Computed values

Q: What does r2SCAN meta-GGA give for Bi1 Hf2 Na1 O6 [R3, no. 146] (+3% uniaxial strain along [11-20])?
A: The average volume per atom is 13.6 Å^3/atom.

Q: What does r2SCAN meta-GGA give for Cu2AgSn2 [P-3m1]?
A: The electrical resistivity at 300 K is 13.7 μΩ cm.

Task: estimate the PBEsol+DMFT result for MnAu2Ga [Fm-3m].
Answer: max. long-lived d moment (PM state) 3.800 μB and maximum short-time (τ = 0) d-shell moment 3.894 μB

Task: estimate the PET-MAD-S 1.6 (machine-learned potential) result for As2 Hg3 In3 P1 Se3 [Cm, no. 8] (+1.5% biaxial strain in the (010) plane).
Answer: lowest optical phonon frequency at Γ (imaginary shown as negative) 28.47 cm^-1

Task: estimate the r²SCAN+rVV10 result for F1 Pd1 Se2 [C222₁, no. 20] (+2% uniaxial strain along [100]).
Answer: average volume per atom 18.8 Å^3/atom

Q: What does r2SCAN meta-GGA give for ordered Mg₀.₈Cd₀.₂Te [I-4m2, no. 119]?
A: The hole effective mass m_h* harmonically averaged over directions is 0.443 m_0, the VRH shear modulus G is 13.86 GPa, the Young's modulus E in the Hill approximation is 37.11 GPa, the elastic stiffness c11 is 61.08 GPa and the elastic stiffness c12 is 21.93 GPa.

Task: estimate the r2SCAN meta-GGA result for Cu1 P1 S1 Si1 [R3m, no. 160] (remark: without LO-TO splitting).
Answer: highest optical phonon frequency at Γ 575 cm^-1

Q: What does r²SCAN-L give for TaRu2Pt [I-4m2]?
A: The DOS within ~0.2 eV of E_F is 0.678 states/eV per atom and the ⟨v_F⟩ is 3.880 10⁵ m/s.

Task: estimate the r2SCAN meta-GGA result for Sc2RuIr [Fm-3m].
Answer: average volume per atom 16.5 Å^3/atom

Task: estimate the DFT (PBEsol) result for Hg2 Pb1 S3 Te1 Zn1 [Pmm2, no. 25] (remark: doubtful).
Answer: one-third of the trace of the high-frequency dielectric tensor 8.915 and orientationally averaged refractive index in the long-wavelength limit 2.986

Q: What does DFT (PBEsol) give for Cd5 Pb1 S1 Te5 [R3, no. 146]?
A: The elastic stiffness c44 is 10.42 GPa, the highest Γ-point phonon frequency of the simulation cell is 261.2 cm^-1, the formation energy referenced to the R3 phases of PbCd₅S₆ and PbCd₅Te₆ is 17.34 meV per atom, the VRH Poisson's ratio is 0.385, the polycrystalline P-wave velocity is 2.897 km/s and the v_t (polycrystal) is 1.252 km/s.

Q: What does HSE06 hybrid DFT give for Au1 Ni1 Pd1 Sn1 [P3m1, no. 156]?
A: The compression modulus is 105 GPa.